Calculated properties

formula  space group  case  experimental value  method  remark  result
TiAl₇  #12  point defect Ta_Ti, substitution level 1/9  -  DFT (PBEsol)  doubtful  density of states within about 0.4 eV of the Fermi level 0.497 states/eV per atom
Ba₅CrN₅  #12  point defect La_Ba (site 2 of 4), substitution level 1/20  -  vdW-DF-cx  doubtful: the moment doesn't fit the electron count, so bands are partly filled on this k-mesh  net spin moment of the cell 0.776 μB; largest spin moment on one atom 0.063 μB
Ba2SrSb2  P-3m1  (10-10) surface, 9.9 Å film  -  SevenNet-0 (machine-learned potential)  -  surface energy 0.48 J/m2
Hf4Ta4Te3Se  I4mm  -  -  MACE-MPA-0 (machine-learned potential)  doubtful: it includes the strain energy of another functional's geometry  energy of mixing from HfTaSe and HfTaTe in the P4/nmm structure 4.318 meV/atom
Sb₃AsTe₃  #12  point defect Sb_As⁰, relative to the pure elements, supercell of 42 atoms  -  optPBE-vdW  doubtful: it includes the strain energy of another functional's geometry  formation energy -0.15 eV
tetragonal GeP  I4mm  (110) surface, 10.0 Å film  -  HISS  -  density of states within about 0.2 eV of the Fermi level 0.282 states/eV per atom
Cu2Al  P-3m1  -  Cu2Al (γ): formation enthalpy = -68.9 kJ/mol  HSE06 hybrid DFT  doubtful: it includes the strain energy of another functional's geometry  formation energy -0.22 eV/atom
ZrMo₄  #87  (100) slab, slab thickness = 10.7 Å  -  HSE06 hybrid DFT  -  computed band gap 0.00 eV
Mg₂ZnO₃  #36  (100) slab, slab thickness = 9.8 Å  -  HSEsol  -  computed band gap 4.05 eV
ordered Ba₀.₈Ca₀.₂Te  -  (112̄0) surface slab, thickness ≈ 10 Å, indexed as {110} in the underlying cubic cell  -  r2SCAN meta-GGA  -  electron affinity 2.35 eV
ordered Sc₀.₆In₀.₂Ga₀.₂N  #160  point defect Ge_In, substitution level 1/4  -  r2SCAN+D3(BJ)-ATM+SOC  doubtful: it includes the strain energy of another functional's geometry  substitution energy 0.73 eV
ordered Hg₀.₈Zn₀.₂Se₀.₈Te₀.₂  #44  -  -  Stillinger-Weber (force field)  -  bulk modulus 53 GPa
TiPbO₄  #109  point defect V_O⁰ (next to 1 Pb and 2 Ti), relative to the pure elements, supercell of 24 atoms  -  SOGGA  doubtful: it includes the strain energy of another functional's geometry  formation energy 1.37 eV
La₂Ag₃CuAl₄  #115  -  -  rSCAN  -  density of states within about 0.4 eV of the Fermi level 0.584 states/eV per atom
ZnSiSb₂  #122  (110) slab, slab thickness = 12.8 Å  -  optB88-vdW  -  ionization energy 4.74 eV
ScNiAlO₄  #74  point defect V_O⁰ (4-fold site), 28-atom supercell  -  r2SCAN meta-GGA  not the ground state  largest shift of a host atom 0.166 Å
β-magnesium molybdate  #12  point defect Cu_Mg (site 1 of 2), substitution level 1/4  -  DFT-LDA  doubtful: it includes the strain energy of another functional's geometry  substitution energy 4.99 eV
RbDyO2  R-3m  (11-20) surface, 6.9 Å film  -  DFT (PBEsol)  -  work function 1.74 eV
Mg2Cd3Se3Te2  R3m  (11-20) surface, 8.8 Å film  -  r2SCAN+rVV10  -  electron affinity 3.82 eV
Ba₂NiF₆  -  (0001) surface slab, about 9 Å thick, orientation given in the ordered crystal's axes, with lead in place of the outermost barium  -  HISS  -  computed band gap 6.81 eV
Mg6Ir2Ag  P-3m1  (11-20) surface, 6.8 Å film  -  r2SCAN meta-GGA  -  surface energy 1.16 J/m2
Y8FeGa2  C2/m  (110) surface, 9.5 Å film  -  DFT (PBEsol)  -  density of states within about 0.2 eV of the Fermi level 1.184 states/eV per atom
chromium diphosphide (CrP₂)  #12  (100) slab, slab thickness = 14.1 Å  -  DFT-LDA  doubtful: it includes the strain energy of another functional's geometry  surface energy 1.81 J/m2
FrAgF₅  #12  (100) slab, slab thickness = 8.9 Å  -  DFT (PBEsol)  -  density of states within about 0.2 eV of the Fermi level 0.080 states/eV per atom
Hf₆Zr₂N  #225  (111) slab, slab thickness = 15.4 Å  -  r2SCAN meta-GGA  -  work function 4.53 eV
Cu₃AsTe₄  #31  point defect Pb_As, substitution level 1/4  -  PET-MAD-S 1.6 (machine-learned potential)  -  substitution energy -0.47 eV
ordered W₀.₅Mo₀.₅AlN₂  #156  -  -  PBEsol0  doubtful  computed widest gap near the Fermi level 0.721 eV; computed gap between filled and empty levels 0.721 eV
ordered Hf₀.₇₅Zr₀.₂₅S₁.₂₅Te₀.₇₅  #6  -  -  HISS  -  computed gap between filled and empty levels 0.108 eV
CsCd₄P₃  #123  point defect Hᵢ⁰, relative to the pure elements, supercell of 32 atoms  -  AM05  doubtful: it includes the strain energy of another functional's geometry  formation energy 0.48 eV
Mg₂Rh  #139  (110) slab, slab thickness = 11.2 Å  -  DFT (PBEsol)  -  computed band gap 0.00 eV
Sc3In2AlN6  Pm  neutral N vacancy (site 2 of 6), 48-atom cell  -  WC  -  computed widest gap near the Fermi level 0.572 eV; computed gap between filled and empty levels 0.000 eV
PdSnS₄  #12  point defect Br_S (next to 1 Pd and 2 Sn), substitution level 1/36  -  sX-LDA  -  computed gap between filled and empty levels 0.741 eV; net spin moment of the cell 1 μB; largest spin moment on one atom 0.371 μB